Calculated properties

| crystal | system | theory | average Born effective charge of Zr [e] | average Born effective charge of O [e] |
|---|---|---|---|---|
| P42/nmc-phase ZrO₂ (tetragonal) | epitaxial constraint: polar phase (101), biaxial strain +2%, orientation chosen by lowest energy for this phase | r²SCAN+rVV10 | 5.41 | -2.70 |